Computed values

We ran HSE12 on orthorhombic ZnCd$_{2}$MgTe$_{4}$ [Pmm2] and found that its bulk modulus is 42 GPa.
We ran PBEsol on Sr2TiNbO6 [I4/m] and found that its bulk modulus is 179 GPa.
When orthorhombic Mo$_{2}$Ta [Cmcm] is calculated with PET-OMAD-S (machine-learned potential), the bulk modulus is 235 GPa.
We ran PBEsol on tetragonal PtCu$_{2}$Ti [P4mm] and found that its bulk modulus is 181 GPa.
We ran PET-OMat-S (machine-learned potential) on orthorhombic Ga$_{2}$IrSc [Cmcm] and found that its bulk modulus is 117 GPa.
We ran MACE-MPA-0 (machine-learned potential) on trigonal VTa$_{4}$CN$_{4}$ [P3m1] and found that its bulk modulus is 339 GPa.
We ran PBEsol on tetragonal Ta$_{8}$Ge$_{3}$C [P422] and found that its bulk modulus is 225 GPa.
We ran PET-OMat-S (machine-learned potential) on BaLaSi2Ge2 [P-3m1] and found that its bulk modulus is 52 GPa.
We ran PET-OMAD-S (machine-learned potential) on tetragonal HgMgSi$_{2}$P$_{4}$ [I$\bar{4}$] and found that its bulk modulus is 79 GPa.
We ran HSE12s on tetragonal AgPtSc$_{2}$ [P4/mmm] and found that its bulk modulus is 103 GPa.
We ran SevenNet-l3i5 (machine-learned potential) on monoclinic Sn$_{3}$Ba$_{2}$O$_{8}$ [C2/m] and found that its bulk modulus is 95 GPa.
We ran PET-OMAD-S (machine-learned potential) on rhombohedral ZnCd$_{3}$S$_{3}$Te [R3m] and found that its bulk modulus is 57 GPa.
We ran r2SCAN on tetragonal ordered Mg$_{0.5}$Cd$_{0.5}$S [I$\bar{4}$2d] and found that its bulk modulus is 61 GPa.
When monoclinic ZnMg$_{3}$S$_{2}$Te$_{2}$ [C2] is calculated with MACE-MPA-0 (machine-learned potential), the bulk modulus is 45 GPa.
When tetragonal Al$_{4}$Cu$_{3}$Ni [P4/mmm] is calculated with MACE-MPA-0 (machine-learned potential) (remark: doubtful: it relaxed to a cell whose proportions differ from the given one's by over 8%), the bulk modulus is 121 GPa.
When hexagonal GaNaSi [P6$_{3}$/mmc] is calculated with PET-MAD-S 1.6 (machine-learned potential), the bulk modulus is 41 GPa.
When hexagonal Sn$_{3}$Ag$_{2}$Sr [P6/mmm] is calculated with HSE06, the bulk modulus is 53 GPa.
When CaRh3GaGe [P-6m2] is calculated with PBEsol, the bulk modulus is 148 GPa.
We ran SevenNet-l3i5 (machine-learned potential) on rhombohedral MgBe$_{3}$S$_{2}$Se$_{2}$ [R3m] and found that its bulk modulus is 76 GPa.
We ran PET-OMat-S (machine-learned potential) on triclinic Zn$_{2}$Cu$_{4}$Ge$_{2}$Se$_{5}$S$_{3}$ [P1] and found that its bulk modulus is 64 GPa.
We ran PBEsol on orthorhombic Zn$_{2}$Mg$_{3}$Cu [Amm2] and found that its bulk modulus is 32 GPa.
When tetragonal Al$_{3}$Sc$_{2}$ [P4/m] is calculated with PBEsol, the bulk modulus is 82 GPa.
We ran PBEsol on orthorhombic ordered GaP$_{0.8}$As$_{0.2}$ [Imm2] and found that its bulk modulus is 81 GPa.
We ran PBEsol on tetragonal Al$_{3}$Ru$_{2}$Mg [P4/mmm] and found that its bulk modulus is 124 GPa.